Simulation summary

We ran DFT-PBEsol on PbSnCs4Cl12 (P4/mmm) and found that its mixing energy relative to Cs2PbCl6 and Cs2SnCl6 in the Fm-3m structure is 0.060 meV atom⁻¹.